Calculated properties

scission by aqueous HF2⁻ of the W–N bond in a WO2(OH)-NHWO2OH cluster modeling the oxidized surface of tungsten nitride, 3 additional explicit water molecules, 1 M etchant, pathway in which the metal first binds the incoming group by r2SCAN-D4/SMD//B3LYP-D4 (remark: this method missed its lab check; the change with temperature is unreliable; the metal has fewer neighbors than in many solids, so may react far more easily than its film; the metal may hold too few waters; ωB97M-V's barriers on metals are below measured ones; forms with a further bridge, which can be much lower, were left out) => log10 of the per-bond transition state theory rate in s⁻¹ at 80 °C in 1 M etchant 9.2
dehydroxylated α-quartz SiO2(0001) with siloxane bridges, etch step (*O)2SiF2 + HCl(g) → (*O)SiClF2 + *OH (HCl breaking the Si-O back bond; once the site has reacted with 2 HF), 1.44 nm² surface cell by HSE06-D3(BJ)//r2SCAN+rVV10 (remark: not checked against measurements) => binding energy of the reactant to the surface (negative if bound) -0.24 eV, ΔE_rxn from isolated reactants to product 0.23 eV, reaction energy ΔE at the best site identified (product minus isolated reactants) -0.06 eV
4H-silicon carbide (space group P6_3mc, hexagonal), substitutional Mg impurity at the Si site next to a substitutional Mg impurity at the Si site (MgSi–MgSi), h and k Si sites, moment 2 μB for q = 0 and 3 μB for q = -1, metastable structure for q = 0 by DD-r2SCAN (remark: may be a broken-symmetry spin state; the spin is unsure; from an extrapolated curve; such barriers missed their lab check, and real ones can be far lower) => hole capture barrier E_b (classical, CCD, initial charge state q = -1) 0.21 eV
solid Fe(C9H10BN6)2 (C9H10BN6 has SMILES c1cnn([BH-](n2cccn2)n2cccn2)c1), molecular solid crystallizing in P42/ncm, primitive cell containing 4 formula units by PBE0-D4//rev-vdW-DF2 (remark: the same calculation in rev-vdW-DF2 missed its lab check on differences between like compounds; melting and decomposition are ignored; this method overstates metal-organics' vapor pressures, on average over tenfold) => common logarithm of the equilibrium vapor pressure in Pa at 25 °C -7.1, common logarithm of the equilibrium vapor pressure in Pa at 175 °C 0.7, common logarithm of the equilibrium vapor pressure in Pa at 225 °C 2.3, common logarithm of the equilibrium vapor pressure in Pa at 275 °C 3.5, T_sub(P_vap = 1 Torr) 493 K
rutile TiO2 (space group P42/mnm), Cr on Ti's site, charge +1, spin 1/2, about C1 symmetry, nucleus: Cr with 6 O at 1.62 to 2.25 Å, part of the defect and with the most spin by r2SCAN on HSE06 geometries (remark: transition-metal guests' couplings missed their lab check; the orbital term is left out, and may be large; in a test radical the isotropic part was over 25% off the all-electron value) => chromium-53 anisotropic hyperfine coupling T (A∥ = a_iso + 2T) 25.0 MHz
gaseous SI, name: sulfur monoiodide by G0W0@ωB97X-D3(BJ)//ωB97X-D3(BJ) (remark: not checked against measurements) => ionization energy of occupied level 7, counted from the highest, degenerate levels grouped 12.8 eV, ionization energy of occupied level 8, counted from the highest, degenerate levels grouped 13.2 eV, ionization energy of occupied level 9, counted from the highest, degenerate levels grouped 19.6 eV, ionization energy of occupied level 10, counted from the highest, degenerate levels grouped 20.4 eV, ionization energy of occupied level 11, counted from the highest, degenerate levels grouped 23.9 eV
aluminum at the Σ7 twist grain boundary on the (0001) plane of hcp ruthenium, 0.75 at/nm² of solute by PBEsol (remark: the same calculation in r2SCAN missed its lab check) => min. E_seg, E(most stable segregation site) − E(most stable site in bulk Ru) -0.58 eV
O interstitial near the amorphous HfO2/amorphous SiO2 interface, within amorphous SiO2, 4.0 Å off interface 1, attached to 2 O in charge state q = +2, to 3 Hf in charge state q = -2 by r2SCAN (remark: one site in one model; shallow levels aren't counted; the defect moves or rebonds away from this site; its depth differs with its charge) => equilibrium charge state for E_F = E_VBM of a-HfO2 1 e, thermodynamically stable charge state for E_F at the a-HfO2 CBM -2 e
bare monoclinic ZrO2(-111), F atom (bonded to C; F-C 1.31 Å; one of 2 alike) of intact adsorbed hexafluorobutadiene, coverage 0.75 per nm² by r2SCAN+rVV10 (remark: at best metastable, as a reacted form is lower) => Δz above the uppermost heavy atom of the adsorbate-free surface 3.5 Å
amorphous ternary oxide containing indium and gallium in a mole ratio of 2 to 1, In atom (bonded to 6 O; 3.31 Å from the defect) at an O vacancy holding one H (charge +1; as H on metal; the missing O was bonded to 1 In and 2 Ga; nearest metals Ga at 1.8 Å, Ga at 2.0 Å, In at 2.6 Å, In at 3.3 Å and In at 3.3 Å) by r2SCAN (remark: such values missed their lab check, which had only other elements; a learned potential made the glass) => indium-115 quadrupolar coupling C_Q 118 MHz, quadrupolar asymmetry parameter η_Q 0.02
interstitial H atom near the interface of a GeO2 layer on Ge(110), interface 2, 2.4 Å deep in Ge, 2 bonded Ge neighbours when charged +1, 1 when charged -1 by HSE06 (remark: one site in one model) => total spin magnetisation in charge state -1 0.00 μB, shortest bond length of the H atom, to Ge, charge state -1 1.646 Å, partial charge of the hydrogen atom from intrinsic atomic orbitals, charge state -1 -0.17 e
amorphous InGaZnO_x (In/Ga/Zn molar ratio 1/4/1), O atom (bonded to 1 In and 2 Ga; 3.98 Å from the defect) at interstitial H (charge -1; as a hydroxyl; nearest metals Ga at 2.4 Å, Ga at 2.7 Å, In at 2.8 Å, In at 3.0 Å and Ga at 3.1 Å) by r2SCAN (remark: such values missed their lab check; a learned potential made the glass; metals trap two of the electrons, and in HSE06 such forms are almost never as stable as charge +1) => ¹⁷O C_Q 3.92 MHz, quadrupolar asymmetry parameter η_Q 0.88
TiO2-terminated (001) surface of tetragonal SrTiO3, bare before adsorbing 14.9 HF per nm², reaction HF(g) → HF(surface, split or whole), 1.21 nm² surface cell by r2SCAN+rVV10 (remark: not checked against measurements; a rebuilt layer, which a real surface needn't reach) => mean differential reaction energy over the range from zero to this coverage -1.45 eV, mean reaction energy between 9.9 nm⁻² and this coverage -0.97 eV
LaAlO3 in the amorphous state, reaction Al-O + CH3OH → Al-OCH3 + H-O of one molecule with one Al-O bond, at one 1.72 Å bond of the attacked AlO4 unit, selected for low transition-state energy, the leaving O bound to 1 Al and 2 La at 103° and 143° from the bond by rev-vdW-DF2 on r2SCAN+rVV10 geometries (remark: barely checked against measurements; a learned potential made the glass; other bonds change too; probably about 0.2 eV too low, to judge by coupled cluster on molecules; the search is unsure in glasses with a metal; includes the molecule's move from another atom, where it may react more easily; the attacked bond doesn't fully break; a higher saddle may lie on the way) => activation barrier ΔE‡ referenced to the molecule's most stable precursor state at the bond 0.54 eV
In2O3 in the amorphous state, O atom (bonded to 4 In at 2.12 to 2.45 Å), defect-free, melt-quenched sample 5 by r2SCAN (remark: such values missed their lab check; a learned potential made the glass) => ¹⁷O C_Q -3.06 MHz, quadrupolar asymmetry parameter η_Q 0.62
single interstitial Ta atom in a-W64B20N16, seeded in the largest open-volume sites and relaxed, site-averaged by r2SCAN (remark: a learned potential made the glass) => Bader charge of Ta at the saddle point of the lowest-barrier hop 1.25 e, Bader volume of Ta at the transition state of the easiest hop 13.4 Å3, atomic magnetic moment of Ta at the saddle of the minimum-barrier hop 0 μB, d_NN(Ta) at the saddle point of the lowest-barrier hop 2.14 Å
zinc-blende Si0.5Ge0.5, substitutional Ir impurity at the Si site (IrSi), an ordered alloy, charge 0, spin 1/2, about C3v symmetry, nucleus: Si with 4 Ge at 2.40 Å, 6.9 Å from the atom with the most spin, mean of 3 alike by HSE06 (remark: the isotropic part lacks core polarization) => ²⁹Si principal hyperfine coupling constant (smallest in magnitude) -2.24 MHz, ²⁹Si A-tensor principal component of second-largest magnitude -2.25 MHz, ²⁹Si principal hyperfine coupling constant of largest magnitude -3.61 MHz
iron cluster (n = 3) on a bare MgO(100) substrate, most stable configuration found, no reaction with the surface by PBEsol (remark: the same calculation in r2SCAN+rVV10 missed its lab check; a cluster changed between flat and heaped in this method; its magnetic state differs between methods; the flat form isn't level) => energy released per atom when isolated adatoms aggregate into the cluster (positive if exothermic) 1.25 eV, binding energy of one atom to the rest of the adsorbed cluster, relative to an isolated adatom (positive if bound) 1.97 eV, energy per atom above the bulk-metal reference 2.73 eV, E_b = (E_slab + n E_atom − E_cluster/slab)/n 2.93 eV
single interstitial Sb atom in a-TaB2, seeded in the largest open-volume sites and relaxed, site-averaged by r2SCAN (remark: not checked against measurements; a learned potential made the glass) => solution energy relative to bulk Sb 3.90 eV
zinc-blende GaAs (space group F-43m), Be on Ga's site next to a vacancy of As, net spin 1 μB at charge +1 and 0 μB at charge 0, in a metastable form at charge +1 and 0 by HSE06 (remark: one charge is never the lowest (negative U); one vibration describes it poorly; from an extrapolated curve; such values missed their lab check) => Huang-Rhys parameter for charge state +1, from the relaxed geometry of charge state 0 74
(2×1)-reconstructed silicon (100) surface with one chlorine atom bonded to each dimer atom, recoil ejection of Si from the surface, 0 K, 1.18 nm² cell, Si kicked outward along the normal, 4 Si-Si bonds to the surface, 3.15 Å below the topmost atom by r2SCAN+rVV10 on r2SCAN geometries (remark: the same calculation in r2SCAN missed its lab check on differences between elements' cohesive energies) => neutral Si removal energy at frozen geometry 9.06 eV
x = 1.75 composition of a-SiOₓ modeled by Si40O70, one N2 molecule, at the minimum-energy site of one simulation cell, centre 3.05 Å from the closest atom of the guest-free glass, closest contact N···O = 3.08 Å by PBE0-D3(BJ) on r2SCAN+rVV10 geometries (remark: not checked against measurements; the glass is a bond-switching model) => solution energy E_sol (gas-phase reference, negative = bound) -0.25 eV
clean (10-10) facet of GaN, etch step *NH2 + *NH → *N + NH3(g) (NH3 forming from NH2 and a neighbouring NH; once the site has reacted with 3 HBr), 0.99 nm² surface cell by r2SCAN+rVV10 (remark: not checked against measurements; other bonds change too; the initial surface may have a lower form) => reaction energy (to the separated products, at the best site found) 3.42 eV
amorphous ternary oxide containing indium and gallium in a mole ratio of 1 to 1, O atom (bonded to 3 In and 1 Ga; to 2 In and 2 Ga without the defect; 4.00 Å from the defect) at an O vacancy with one H 3.2 Å away (charge -1; as H on metal; the missing O was bonded to 1 In and 2 Ga; the metals nearest to the vacant site are In at 1.7 Å, Ga at 1.7 Å, Ga at 2.2 Å, Ga at 2.6 Å and Ga at 3.5 Å) by r2SCAN (remark: such values missed their lab check; a learned potential made the glass; metals trap two of the electrons, and in HSE06 such forms are almost never as stable as charge +1; includes a lasting rearrangement of the glass) => ¹⁷O C_Q 1.99 MHz, quadrupolar asymmetry parameter η_Q 0.70